DFT results

PBEsol run on LaSb (I4/mmm), on the lattice of NdSb finished: average nearest-neighbour interatomic distance = 3.152 Å, average nearest-neighbor distance at the 6-coordinate La site = 3.156 Å
PBEsol run on Ni2GaSb (Pmn21), +3.6% biaxial strain in the (001) plane, other dimensions held finished: average nearest-neighbour interatomic distance = 2.474 Å, smallest first-neighbour distance of antimony = 2.520 Å, distance from Sb to its farthest first-shell neighbor = 2.679 Å
PBEsol run on Mg2GeO2Se2 (Cm), on the lattice of Mg2GeO2S2 finished: average nearest-neighbour interatomic distance = 2.029 Å, mean radius of the first coordination shell around the selenium site = 2.271 Å
PBE run on LaPb3 (#221), constrained to the LaSn3 lattice finished: average nearest-neighbour interatomic distance = 3.404 Å, average nearest-neighbor distance at the 12-coordinate Pb site = 3.404 Å